Simulation summary

At the DFT (r2SCAN) level, LiB(OH)4 (lithium tetrahydroxyborate) (No. 61) shows a field gradient Vzz (Li) of -0.113 ×10²¹ V/m², a field gradient's asymmetry (Li) of 0.62, a quadrupole coupling size (Li) of 0.110 MHz, a highest NQR line (Li) of 0.058 MHz, a field gradient Vzz (B) of 0.23 ×10²¹ V/m² and a field gradient's asymmetry (B) of 0.58.
At the DFT (r2SCAN) level, La2Mn2C2N (No. 12) shows a field gradient Vzz (La) of 11.3 ×10²¹ V/m², a field gradient's asymmetry (La) of 0.77, a quadrupole coupling size (La) of 56.2 MHz, a highest NQR line (La) of 11.3 MHz, a field gradient Vzz (Mn) of -2.98 ×10²¹ V/m² and a field gradient's asymmetry (Mn) of 0.11.